{"formula": "Si diffusion at the SiO2/Si(110) interface via the O–Si⁴⁺–O path (model A, hop around site 27, ∠Si–O–Si = 143° and 151°)", "xc": "r2SCAN (VASP, on a learned potential's structure, mesh: 2)", "energy change in the hop [eV]": -1.22}
{"formula": "Se(Si3+ site)-O-Si4+ migration step of P in Si(110)/SiO2 interface structure A (across #6, Si-O-Si = 131 deg)", "xc": "DFT-HSE06", "remark": "the structure didn't stay intact", "energy change in the hop [eV]": 1.17}
{"formula": "H diffusion hop along the P_O–Si⁴⁺–O path in a-SiO2 (model E, around site 40, ∠Si–O–Si = 123° and 119°)", "xc": "HSE06 (CP2K, on relaxed structures, auxiliary basis: admm-tzp, force limit: 0.02, mesh: 1)", "energy change in the hop [eV]": 1.92}
{"formula": "Si migration along the O–Sn–O path (Sn replacing Si⁴⁺) at the Si(110)/SiO2 interface (model D, around site 18, Si–O–Si angles of 130° and 127°)", "xc": "HSE06 (VASP, on a learned potential's structure, mesh: 2, spin orbit: False)", "energy change in the hop [eV]": 0.300}
{"formula": "O jump via O-Si(IV)-O in model B of amorphous SiO2 (around site 32, Si-O-Si bond angles 129° and 137°)", "xc": "r2SCAN (VASP, relaxed, arrangements: 3)", "energy change in the hop [eV]": 0.150}
{"formula": "cesium moving from the NH-substituted O site past Si⁴⁺ to O in non-crystalline SiO2 (model A, Si–O–Si angles of 154° and 141° around site 116)", "xc": "HSE06 (VASP, on a learned potential's structure, cutoff ev: 600, fock grid: Normal, mesh: 2)", "energy change in the hop [eV]": 1.32}
{"formula": "single F hop via Si⁰-Si²⁺-O (q = -1, Si(001)/SiO2 interface, model A, entry no. 22, r(Si-Si) = 2.38 Å, θ(Si-O-Si) = 139°)", "xc": "PET-MAD (a learned potential)", "energy change in the hop [eV]": 0.07, "migration barrier [eV]": 0.92}
{"formula": "germanium diffusion via O-Si⁴⁺-O around site 30 in amorphous SiO2 model A (Si-O-Si bond angles of 127° and 132°)", "xc": "r2SCAN (CP2K, relaxed, spin orbit: False)", "energy change in the hop [eV]": 1.42}
{"formula": "H hopping along Si⁰-Si³⁺-O at a Si(110)/SiO2 interface, model H (entry 52: Si-Si 2.31 Å, Si-O-Si 146°) at +1.0% strain with charge +1", "xc": "HSE06 (VASP, on relaxed structures, cutoff ev: 600, fock grid: Normal, force limit: 0.02, mesh: 3)", "energy change in the hop [eV]": 0.220}
{"formula": "B jump between O atoms bonded to the same Si⁴⁺ at a thick, roughened (001) Si/SiO2 interface (structure C, charge state +1, around site 34, Si-O-Si = 150° and 149°)", "xc": "r2SCAN (VASP, relaxed, arrangements: 3)", "energy change in the hop [eV]": -1.64}
{"formula": "Si³⁺–Si³⁺–O jump of Pd in model B of the SiO2/Si(001) interface (entry 1, 2.26 Å Si–Si bond, 123° Si–O–Si angle)", "xc": "DFT-HSE06", "energy change in the hop [eV]": 1.64, "migration barrier [eV]": 1.68}
{"formula": "Ge diffusion step along Si(0)–Ge–CH2 (Ge and CH2 occupying the Si(+3) and O positions, respectively) at entry 8 (2.37 Å Si–Si bond, 130° Si–O–Si angle) of the +4.0%-strained model G Si(110)–SiO2 boundary", "xc": "PET-MAD (a learned potential)", "energy change in the hop [eV]": -0.130}